SiH₃SiHSiH₃ adsorbed on a NiSi(111) surface terminated by nickel and silicon and already carrying 1.9 cyclopentadienyl ligands per square nanometer, periodic surface cell of 1.54 square nanometres | optB88-vdW//rev-vdW-DF2 (remark: the same calculation in rev-vdW-DF2 missed its lab check on clean surfaces) | formation energy with SiH₄(g) and H₂(g) as reference states: -1.35 eV
CH₃NH₂* → CH₂NH₂* + H* on the Al-terminated Al₃Ti(110) surface | optB88-vdW//rev-vdW-DF2 (remark: not checked against measurements) | reaction energy with each species adsorbed separately: 0.36 eV
o-hafnium oxide (Pca2₁), point defect Ta_{Hf}, spin-polarized, total moment 0 μB at charge state -3 and 1 μB at charge state -4 | HSE06 | (4-/3-) CTL above the VBM: 5.54 eV | (4-/3-) CTL below the CBM: 0.55 eV
gas-phase dissociative ionization e⁻ + ZrCl(OMe) → ZrCl + OCH3⁺ (rearranged) + 2 e⁻ | B2GP-PLYP-D3(BJ)//ωB97X-D3(BJ) (remark: not checked against measurements; a ground state's spin is unsure) | 0 K thermochemical limit for the reaction: 12.57 eV
4H-silicon carbide (P6₃mc), point defect Bᵢ, 4H polytype, charge +1, C3v symmetry, local vibrational mode: the highest of 2, mostly of atoms other than the defect's B, 2-fold degenerate, in a phonon gap | RPBE at r2SCAN's lattice (remark: its lab check passed, but had no case like this) | wave number within the harmonic approximation: 696 cm-1
clean MgO(100), etch step Br2(g) → Br (on 1 Mg) + Br (on 1 O) (Br2 breaking its Br-Br bond), lateral cell size: 1.41 nm² | RPBE//r2SCAN+rVV10 (remark: not checked against measurements; the product is barely a minimum) | energy barrier for the reverse reaction: 0.04 eV
ruthenium monosilicide (RuSi) (Pm-3m), point defect Oᵢ, O at its preferred site, with 2 Si in its coordination shell | r2SCAN | O Bader charge: -1.63 e | volume of the O atom's Bader basin: 9.3 Å³
H_i in a-In₂O₃, independent structural model 6 with 180 atoms | HSE06 (remark: a learned potential made the glass; the activation energy is too high, to judge by measurements) | long-range migration enthalpy Em from the ground-state site, q = +1: 1.41 eV
Si(100)-(2×1):H with one H on each dimer atom, etch step (*Si)2(*SiH)SiF + H2O(g) → (*Si)(*SiH)SiF(OH) + *SiH (H2O breaking the Si-Si back bond), in-plane supercell area: 1.18 nm2 | r2SCAN+rVV10 | r(Si-O) at the TS, bond formed: 1.81 Å | r(Si-H) at the TS, bond formed: 1.93 Å | O-H separation at the saddle point (bond broken in the reaction): 1.11 Å | Si-Si interatomic distance at the saddle point, a bond the reaction breaks: 3.05 Å | lower bound on the imaginary-mode wavenumber of the transition state: 616 cm-1
neutral He atom interacting with a neutral Xe atom in vacuum, zero of energy at infinitely separated atoms, lowest electronic state obtained | scalar-relativistic ωB97M-V (remark: the same calculation in r2SCAN missed its lab check on noble gases' repulsion below 80 eV) | interatomic potential energy U(r) at r = 0.1 Å: 7222.0 eV | interatomic potential energy U(r) at r = 0.125 Å: 5004.8 eV | interatomic potential energy U(r) at r = 0.15 Å: 3669.6 eV | interatomic potential energy U(r) at r = 0.2 Å: 2196.9 eV | interatomic potential energy U(r) at r = 0.25 Å: 1411.6 eV | interatomic potential energy U(r) at r = 0.3 Å: 945.5 eV
the asymmetric 40.5° grain boundary (5 -14 3)/(-5 -13 6) (Σ23) in bcc W | LAK + Landauer transport (remark: the same calculation in r2SCAN missed its lab check) | resistance-area product: 1.82 fΩ m² | average probability that an electron coming from the (5 -14 3) grain is reflected: 58.0 % | average probability that an electron coming from the (-5 -13 6) grain is reflected: 56.9 % | area-normalized Landauer conductance: 0.3165 ×10¹⁵ S/m²
inward hopping of C at the Ta (110) facet, C areal density 1.6 nm⁻², initial state: most stable surface site, final state: most stable subsurface site no deeper than 2.15 Å | r2SCAN+rVV10 + harmonic transition-state theory on rescaled rev-vdW-DF2 geometries and vibrations | common logarithm of the first-order rate constant (s⁻¹) at 200 °C: -1.6 | common logarithm of the first-order rate constant (s⁻¹) at 300 °C: 1.0 | common logarithm of the first-order rate constant (s⁻¹) at 400 °C: 2.8
Na adsorbed on free-standing single-layer 2H-WS₂ | HSE06 (remark: a carrier spreads over the cell; such sites, shapes and spins missed their lab check) | N_↑ − N_↓ (q = 0): 1 μB | shortest Na–S interatomic distance at charge 0: 2.77 Å | h_Na above the outer atomic plane (q = 0): 2.05 Å | Bader net charge on sodium in charge state 0: 0.90 e
β-Si₃N₄(0001) (6.0 OH/nm², 6.0 NH/nm²), ordered monolayer of the silanetriol C2H8O3Si (O-H* + R-Si(OH)3 → O-Si(OH)2R* + H2O, R = ethyl), coverage 2 molecules nm⁻², 1 per surface cell | rev-vdW-DF2 (remark: not checked against measurements; the silanes aren't cross-linked) | average reaction energy per adsorbate (uncoated surface and gas as reference, negative = favourable): -0.79 eV | reaction energy per unit area relative to the uncoated surface and gas-phase molecules (negative = favorable): -1.6 eV/nm²
Ru (0001), bare, reaction Hf(NMe2)4 → C8H23HfN4* + H* (by C-H scission; Hf(NMe2)4 = tetrakis(dimethylamido)hafnium) at a full inhibitor layer of C6H6 (bound by C6H6 → C6H6*; 2.5 per nm²), A = 1.57 nm², P = 10 Pa | transition-state theory on rev-vdW-DF2//r2SCAN+rVV10 (remark: not checked against measurements; assumes that the H is carried off; includes a rearrangement of the surface; the inhibitors move aside, over an unknown barrier; with estimated vibrations) | log10 of the site-normalised net rate (s⁻¹) at 150 °C, parallel reactions not considered: -18.0 | log10 of the site-normalised net rate (s⁻¹) at 250 °C, parallel reactions not considered: -15.8 | log10 of the site-normalised net rate (s⁻¹) at 350 °C, parallel reactions not considered: -14.3
atomic F adsorbed on Al-terminated θ-CuAl2(001) | detailed balance with unit sticking on rev-vdW-DF2 (remark: this method missed its lab check on binding energies) | log10(kd/s⁻¹) for desorption at 200 °C: -45.2 | log10(kd/s⁻¹) for desorption at 300 °C: -34.9 | log10(kd/s⁻¹) for desorption at 400 °C: -27.6
V_O near the SiO₂/GaN interface on the polar faces of GaN, 6.1 Å into the amorphous SiO2 from interface 1, the Ga face, (0001), of GaN against SiO2, total charge 0, reaction: Si-Si + H2O → Si-OH + H-Si | r2SCAN + transition-state theory with a kT/h prefactor (remark: one path at one site in one model; may include a change elsewhere in the stack; not checked against measurements) | log10 of the forward rate constant (s⁻¹) from the ZPE-corrected barrier at 125 °C: 1.4 | log10 of the forward rate constant (s⁻¹) from the ZPE-corrected barrier at 400 °C: 6.3 | log10 of the reverse-reaction rate per second with zero-point vibrational energy correction, 125 °C: -32.5 | log10 of the reverse-reaction rate per second with zero-point vibrational energy correction, 400 °C: -13.7
(Y, Al) co-substituted perovskite CaTiO₃ (6 Y on Ca sites and 6 Al on Ti sites per 8 formula units), one quasi-random cell, stress-free, space group Pm | r2SCAN+rVV10 (remark: not checked against measurements) | effective number of neighbours coordinating yttrium: 7.6 | largest yttrium shift from the ideal position: 0.32 Å | mean distance between aluminum and its coordinating neighbours: 1.909 Å | shortest Al bond length: 1.876 Å | effective number of neighbours coordinating aluminum: 6 | largest aluminum shift from the ideal position: 0.03 Å
tetragonal polymorph of Hf₀.₅Zr₀.₅O₂ (P42/nmc) with 3.12% of its cation sites taken by Ge and 3.12% by Ti, zero external stress, random alloy modelled by one Hf₁₅Zr₁₅GeTiO₆₄ SQS | HSE06 (remark: not checked against measurements; the tetragonal cell is distorted, and is tetragonal only on average) | calculated electronic band gap (counting any defect levels): 5.19 eV
gas-phase reaction Zr(NHEt)(NMe2)3 → Zr(NMe2)3 + NHEt | a collision-limit estimate on CCSD(T)//PBE0-D3(BJ) (remark: not checked against measurements) | log10 k∞ (s⁻¹), upper bound, 200 °C: -24.2 | log10 k∞ (s⁻¹), upper bound, 300 °C: -16.6 | log10 k∞ (s⁻¹), upper bound, 400 °C: -11.3
aqueous-phase scission of the scandium–nitrogen bond in Sc(OH)₂(H₂O)-NHSc(OH)₂(H₂O) (a molecular model for ScN) by H₃PO₄, 3 extra explicit H2O, [etchant] = 1 M, incoming ligand coordinates to the metal first | r2SCAN-D4/SMD//B3LYP-D4 (remark: this method missed its lab check; no saddle was found, so a constrained structure stands in for it; includes the metal's uptake of water; the metal may hold too few waters; forms with a further bridge, which can be much lower, were left out) | Gibbs energy ΔG of the Sc–N bond-breaking transition state TS3 at 25 °C referenced to infinitely separated reactants: -89.0 kJ mol⁻¹
amorphous gallium zinc oxide (2:1 Ga:Zn) with one O replaced by Cl, O site, pre-defect bonds to Ga of 1.86/1.92/2.02 Å, EF = EC, vs. ½Cl₂ and ½O₂ | HISS (remark: a learned potential made the glass; not checked against measurements; one site in one model) | defect formation energy E^f[X^q] for q = +1: 2.86 eV | defect formation energy E^f[X^q] for q = -1: 2.33 eV
gallium nitride (GaN) (P6₃mc), ordered alloy formed by replacing 1 out of every 4 Ga atoms with Al, hexagonal wurtzite, P3m1-symmetric Ga₃AlN₄ cell with no net charge, containing pure Al (0001) atomic layers, stretched along [0001], free of lateral and shear stress | r2SCAN | true tensile stress σ at ε = 14%: 36.4 GPa | true tensile stress σ at ε = 14.5%: 36.2 GPa | true tensile stress σ at ε = 15%: 35.9 GPa | true tensile stress σ at ε = 15.6%: 35.4 GPa | true tensile stress σ at ε = 16.2%: 34.6 GPa | true tensile stress σ at ε = 17.5%: 31.5 GPa
ordered Hf₀.₅Zr₀.₅O₂ (Pc), point defect Cu_{Hf}, polar orthorhombic phase, Hf and Zr in alternate (001) planes, charge -1, spin 1, about C1 symmetry, nucleus: Cu with 5 O at 1.93 to 2.09 Å, part of the defect and with the most spin | HSE06 (remark: transition-metal guests' couplings missed their lab check; much of the isotropic part may be the PAW potential's error; the orbital term is left out, and may be large) | ⁶³Cu isotropic hyperfine constant: -291 MHz